Simulation summary

Within r2SCAN meta-GGA, a Cu$_{\mathrm{i}}$ center in alpha-quartz silica (P3$_{2}$21) (charge +1, atom: Si with 4 O at 1.59 to 1.67 Å, 2.8 Å from the defect) is found to have a ground-state partial charge on silicon from Bader analysis of 3.25 e and a Δq$_{Bader}$(Si) relative to the pristine bulk of -0.01 e. A surface Si atom (bonded to 3 Co and 2 Si, and to N of the adsorbate; level with the adsorbate-free surface's top heavy atom) beside reacted trisilylamine (split into H7NSi3 (on Co and Si), H (on Co) and H (on Co and Si)) on clean CoSi$_{2}$(111) with the surface stacking sequence Si/Co/Si (coverage = 0.91/nm2) was studied in r2SCAN on r2SCAN+rVV10 geometries (remark: other products may be lower), where its initial-state Bader charge of Si (no core hole) equals 1.09 e and its Bader charge of Si with the core hole (hole charge included) equals 0.13 e. Within r2SCAN meta-GGA, the N$_{\mathrm{C}}$–F$_{\mathrm{C}}$ center in 4H-silicon carbide (4H polytype, charge 0, on the C site with 4 Si at 1.89 Å and the C site with 4 Si at 1.88 to 1.90 Å, atom: Si with 1 F at 1.64 Å, 2 C at 1.83 Å and 3 Si at 2.40 to 2.65 Å, 1.6 Å from the defect) is found to have a ground-state partial charge on silicon from Bader analysis of 1.96 e and a Δq$_{Bader}$(Si) relative to the pristine bulk of -0.77 e. A surface Si atom (bonded to 3 Si, and to F of the adsorbate; 3.3 Å below the adsorbate-free surface's top heavy atom) beside reacted ClF3 (split into Cl (on Si) and 3 × F (on Si)) on Si(100)-(2×1), with one Cl on each dimer atom (coverage 0.85 per nm²) was studied in r2SCAN on r2SCAN+rVV10 geometries (remark: other products may be lower), where its initial-state Bader charge of Si (no core hole) equals 0.75 e and its Bader charge of Si with the core hole (hole charge included) equals -0.36 e. Within r2SCAN on r2SCAN+rVV10 geometries, a Si atom (in C6H19N2Si, which has no bond to the surface; bonded to 2 N and 2 C) of reacted SiMe2(NMe2)2 (turned into C6H19N2Si (with H from the slab, with no bond to the surface)) on (111) face of TiN with a full O adlayer, one-third H-capped, occupying the positions of the missing next N layer (coverage = 1.08/nm2) (remark: an idealized termination; other products may be lower) is found to have an initial-state Bader charge of Si (no core hole) of 2.91 e. A Si atom (in SiH; bonded to H, and to 2 Ru of the surface; one of 2 alike) of reacted Si2H6 (split into 2 × SiH (on Ru) and 4 × H (on Ru)) on bare, unpassivated (110) RuAl (coverage = 1.00/nm2) was studied in r2SCAN on r2SCAN+rVV10 geometries (remark: other products may be lower), where its initial-state Bader charge of Si (no core hole) equals 1.08 e, its Bader charge of Si with the core hole (hole charge included) equals -0.06 e and its adsorbate's uptake of Bader electrons in response to core ionisation (overstates the charge transfer) equals 1.79. Within r2SCAN on r2SCAN+rVV10 geometries, a surface Si atom (bonded to 4 Ni and Si, and to Cl of the adsorbate; 0.1 Å above the adsorbate-free surface's top heavy atom) beside adsorbed atomic Cl on bare, unpassivated NiSi(010) (space group No. 62, Pnma setting, b shortest) (coverage = 0.89/nm2) (remark: the thin slab distorts; the surface is metastable, as it has a lower form) is found to have an initial-state Bader charge of Si (no core hole) of 0.88 e and a Bader charge of Si with the core hole (hole charge included) of 0.10 e. Within r2SCAN on r2SCAN+rVV10 geometries, a Si atom (bonded to H and 3 N, and to O of the surface) of intact adsorbed SiH(NMe2)3 on bare amorphous InGaZnO$_{4}$ substrate (coverage = 0.86/nm2) (remark: one small patch, and a learned potential made the glass; at best metastable, as a reacted form is lower; a bond of the surface opens) is found to have an initial-state Bader charge of Si (no core hole) of 2.97 e, a Bader charge of Si with the core hole (hole charge included) of 2.64 e and an adsorbate's uptake of Bader electrons in response to core ionisation (overstates the charge transfer) of 0.29. A surface Si atom (bonded to 3 N, and to Cl of the adsorbate; 0.4 Å below the adsorbate-free surface's top heavy atom) beside intact adsorbed SiCl4 on pristine (0001) facet of β-phase Si$_{3}$N$_{4}$ (coverage = 0.67/nm2) was studied in r2SCAN on r2SCAN+rVV10 geometries (remark: the surface is metastable, as it has a lower form; at best metastable, as a reacted form is lower), where its initial-state Bader charge of Si (no core hole) equals 3.02 e and its Bader charge of Si with the core hole (hole charge included) equals 2.81 e. Vacancy-mediated migration of Si in zirconium nitride (ZrN) (Fm-3m) (Zr-site substitutional–vacancy pair, vacancy also on the Zr site) was studied in r2SCAN meta-GGA, where its Bader charge on Si in the most stable configuration equals 2.97 e, its magnetic moment of Si in the lowest-energy state equals 0.0 Bohr magnetons, its defect relaxation volume in the ground state equals -6.2 Å^3 and its shortest Si–N interatomic distance in the most stable configuration equals 1.82 Å. Within r2SCAN meta-GGA, vacancy-mediated migration of Si in AlTi$_{2}$C (P6$_{3}$/mmc) (Al-site substitutional–vacancy pair, vacancy also on the Al site) is found to have a Bader charge on Si at the saddle point of -1.50 e, a magnetic moment of Si at the transition state of 0.0 Bohr magnetons, a saddle-point relaxation volume of -2.4 Å^3, a shortest Si–Ti separation in the transition-state geometry of 2.82 Å and a shortest Si–Al separation in the transition-state geometry of 3.03 Å. Vacancy-mediated migration of Si in tantalum nitride (TaN) (P-6m2) (N-site substitutional–vacancy pair, vacancy also on the N site) was studied in r2SCAN meta-GGA, where its Bader charge on Si in the most stable configuration equals -0.75 e, its magnetic moment of Si in the lowest-energy state equals 0.0 Bohr magnetons, its defect relaxation volume in the ground state equals 12.0 Å^3, its shortest Si–Ta interatomic distance in the most stable configuration equals 2.33 Å and its shortest Si–N interatomic distance in the most stable configuration equals 2.94 Å. Within r2SCAN meta-GGA, Al on Si's site next to a vacancy of O in Si2N2O (Cmc21) (charge -1) (remark: the vacancy's electrons may be shared out unevenly) is found to have a Q_Si (Bader, single atom at r = 2.0 Å from the defect centre) of 1.67 e, an average Bader charge of 2 N atoms 2.2 Å from the defect center of -2.31 e, a Q_N (Bader, single atom at r = 2.3 Å from the defect centre) of -2.31 e, a Q_Si (Bader, single atom at r = 3.1 Å from the defect centre) of 3.12 e, an average Bader charge of 2 N atoms 3.1 Å from the defect center of -2.31 e and a Q_N (Bader, single atom at r = 3.3 Å from the defect centre) of -2.31 e. A Si atom (in C4H12NSi; bonded to N and 2 C, and to O of the surface) of the adsorbed product of the step O-H* + SiMe2(NMe2)2 → O-SiMe2(NMe2)* + HNMe2 on hydroxylated m-HfO$_{2}$(-111) with terminal and bridging OH coverages of 2.3 and 2.3 nm⁻² (coverage = 0.76/nm2) was studied in r2SCAN on r2SCAN+rVV10 geometries (remark: the product may have lower forms), where its initial-state Bader charge of Si (no core hole) equals 2.96 e, its Bader charge of Si with the core hole (hole charge included) equals 2.46 e and its adsorbate's uptake of Bader electrons in response to core ionisation (overstates the charge transfer) equals 0.30. A surface Si atom (bonded to 4 Ti and Si, and to Ru of the adsorbate; 0.1 Å above the adsorbate-free surface's top heavy atom) beside intact adsorbed RuCp2 on bare C54-TiSi2(001) (coverage 0.64 per nm²) was studied in r2SCAN on r2SCAN+rVV10 geometries (remark: the thin slab distorts; the surface is metastable, as it has a lower form; partly dissociated, with a bond stretched by over 18%), where its initial-state Bader charge of Si (no core hole) equals -0.18 e and its Bader charge of Si with the core hole (hole charge included) equals -0.87 e. Within r2SCAN on r2SCAN+rVV10 geometries, a Si atom (bonded to 4 C) of intact adsorbed SiMe4 on Rh(111) (clean surface) (coverage = 1.01/nm2) is found to have an initial-state Bader charge of Si (no core hole) of 2.79 e. Within r2SCAN meta-GGA, a Si$_{\mathrm{Al}}$ center in alpha-alumina (R-3c) (charge -1, atom: Si with 3 O at 1.72 Å, part of the defect) is found to have a ground-state partial charge on silicon from Bader analysis of 1.75 e. Si on Ta's site in amorphous Ta50Si20N30 (mean over sites) was studied in r2SCAN meta-GGA (remark: a learned potential made the glass), where its electrons lost by Si according to Bader charge analysis equals 0.80 e, its Bader atomic volume of Si equals 12.5 Å^3, its local moment on the Si atom equals 0.0 Bohr magnetons and its first-neighbour distance of the Si atom equals 1.82 Å. Within r2SCAN on r2SCAN+rVV10 geometries, a surface Si atom (bonded to H, Si and Ge, and to Si of the adsorbate; 0.1 Å above the adsorbate-free surface's top heavy atom) beside reacted SiCl2 (inserted into a surface Ge-Si bond) on H-terminated Si$_{0.5}$Ge$_{0.5}$(100)-(2×1) (one H per dimer atom) (coverage = 0.82/nm2) (remark: one random arrangement of the alloy; other products may be lower) is found to have an initial-state Bader charge of Si (no core hole) of 0.80 e and a Bader charge of Si with the core hole (hole charge included) of -0.53 e.